Task: estimate the DFT (r2SCAN) result for TiPdP (P-62m, #189).
Answer: electronic DOS in a window of about ±0.2 eV centered on the Fermi energy 0.805 states/eV per atom

Task: estimate the DFT (r2SCAN) result for Mg2LaTaO6 (R-3).
Answer: calculated smallest direct gap 4.852 eV

Task: estimate the MACE-MPA-0 (machine-learned potential) result for Y<sub>3</sub>SbBi<sub>2</sub> (P-3m1, #164) (remark: without LO-TO splitting).
Answer: highest optical phonon frequency at Γ 157 cm⁻¹

Q: What does PET-OMat-S (machine-learned potential) give for Ag<sub>4</sub>CaBi<sub>2</sub> (R-3m, #166)?
A: The lowest Γ-point phonon frequency excluding acoustic modes (imaginary reported as negative) is 40.70 cm⁻¹.

Q: What does DFT (PBEsol) give for Zn<sub>2</sub>Ga<sub>2</sub>O<sub>5</sub> (R3m, #160)?
A: The harmonic average of the effective mass of holes over crystal directions is 1.170 m0, the G<sub>H</sub> is 51.05 GPa, the isotropic Young's modulus in the Voigt–Reuss–Hill (VRH) scheme is 139.6 GPa, the elastic stiffness constant C<sub>11</sub> is 247.2 GPa and the elastic stiffness constant C<sub>12</sub> is 169.1 GPa.

Q: What does DFT (LDA) give for thortveitite-type indium digermanate (C2/m, #12) ((001) in-plane biaxial strain of +0.5%)?
A: The calculated E<sub>gap</sub> is 2.0 eV.
When unstrained In2Ge2O7 (C2/m) is measured, the band gap is 4.43 eV.

Q: What does MACE-MPA-0+D3(BJ) (machine-learned potential) give for MgCd2ZnTe4 (Cm)?
A: The G<sub>H</sub> is 12.98 GPa, the isotropic Young's modulus in the Voigt–Reuss–Hill (VRH) scheme is 35.28 GPa, the highest phonon frequency at q = 0 for the cell used in the calculation is 255.8 cm⁻¹, the formation energy referenced to the Cm phases of Cd<sub>3</sub>ZnTe<sub>4</sub> and Mg<sub>3</sub>ZnTe<sub>4</sub> is 4.121 meV atom⁻¹, the VRH Poisson's ratio is 0.358 and the v<sub>L</sub> (polycrystal) is 3.368 km/s.

Task: estimate the DFT (LDA) result for MgCd<sub>2</sub>S<sub>3</sub> (P-3m1, #164) (biaxially strained by -1.5% in the (0001) plane, cell otherwise fixed).
Answer: calculated smallest direct gap 1.244 eV

Q: What does hybrid DFT (HSE06) give for CaBi<sub>2</sub>O<sub>6</sub> (P-31m, #162) ((0001) in-plane biaxial strain of +0.5%)?
A: The a-axis length is 5.531 Å, the cell parameter along the c axis is 5.016 Å, the crystallographic density D<sub>x</sub> is 6.924 g/cc, the mean NN distance is 2.135 Å, the distance from calcium to the closest atom in its first coordination shell is 2.433 Å and the distance from calcium to the furthest atom in its first coordination sphere is 2.433 Å.

Q: What does DFT (r2SCAN) give for V<sub>4</sub>GaC<sub>2</sub>P (P-6m2, #187)?
A: The intrinsic resistivity at 300 K is 28 micro-ohm cm.

Task: estimate the DFT (LDA) result for Sc<sub>6</sub>CoPtCu<sub>4</sub> (C2/m, #12) (remark: doubtful: it includes the strain energy of another functional's geometry).
Answer: formation energy referenced to the Cmmm phases of Sc<sub>3</sub>CoCu<sub>2</sub> and Sc<sub>3</sub>PtCu<sub>2</sub> 5.117 meV atom⁻¹

Q: What does DFT (PBEsol) give for LiMg<sub>2</sub>NTe (P4/mmm, #123)?
A: The harmonic average of the effective mass of holes over crystal directions is 0.345 m0, the G<sub>H</sub> is 56.02 GPa, the isotropic Young's modulus in the Voigt–Reuss–Hill (VRH) scheme is 133.3 GPa, the elastic stiffness constant C<sub>11</sub> is 149.7 GPa and the elastic stiffness constant C<sub>12</sub> is 47.92 GPa.

Q: What does rev-vdW-DF2 give for K<sub>2</sub>Li<sub>2</sub>HfTe<sub>4</sub> (C222, #21)?
A: The harmonic average of the effective mass of holes over crystal directions is 0.619 m0.

Task: estimate the HISS result for SrCu<sub>2</sub>SiS<sub>4</sub> (I-42m, #121).
Answer: volume 20 Å^3/atom

Q: What does MACE-MPA-0 (machine-learned potential) give for Ni<sub>2</sub>In<sub>3</sub> (P-3m1, #164)?
A: The lowest Γ-point phonon frequency excluding acoustic modes (imaginary reported as negative) is 97.11 cm⁻¹.

Q: What does DFT (PBEsol) give for In<sub>4</sub>Al<sub>3</sub>As<sub>2</sub>Sb<sub>5</sub> (R3m, #160)?
A: The volume is 30 Å^3/atom.